{"compound": "monoclinic ZrO₂", "system": "Ga replacing Zr, charge +2, spin 3/2, about C1 symmetry, nucleus: O with 3 Zr at 2.18 to 2.24 Å, 2.62 Å from the atom with the most spin", "method": "DFT-HSE06", "remark": "a lower, rearranged state exists", "net p spin on the atom (in its PAW sphere) [electrons]": 0.656}
{"compound": "monoclinic HfO₂", "space_group": "No. 14", "system": "Ba replacing Hf paired with C replacing O, charge +1, spin 1/2, on the O site with 3 Hf at a mean 2.08 Å, about C1 symmetry, nucleus: O with 4 Hf at 2.09 to 2.25 Å, 2.62 Å from the atom with the most spin", "method": "DFT-HSE06", "remark": "this charge is never the stable one", "net p spin on the atom (in its PAW sphere) [electrons]": 0.013}